FeBr2 (iron(II) bromide), 2D sheet, double layer, interlayer rotation 180°, Br–Br eclipsed across the interface by GGA-PBE => net magnetic moment 1.33 μB per atom
ZrAlFe4 in Pmma, 2/2 superlattice by GGA-PBEsol => net magnetic moment 1.00 μB per atom
Fe2CoNi2 in Cm by GGA-PBE => net magnetic moment 1.63 μB per atom
Sc2TaNbRu2Fe2 in Pma2, 2 + 2 superlattice by GGA-PBE => net magnetic moment 0.03 μB per atom